{"formula": "Ta4CoZn", "sg": "P4/mcc", "xc": "r2SCAN meta-GGA", "mean Bader basin volume (Ta) [Å³]": 16.6, "mean Bader basin volume (Co) [Å³]": 14.2, "mean Bader basin volume (Zn) [Å³]": 15.4}